First-principles data

Formula & Symmetry & Functional & Calculated smallest direct gap [eV] \\
\hline
GeHf2O6 & C2 & mBJ & 7.092 \\
SnSiO4 & P-6m2 & HSE06@PBE & 4.493 \\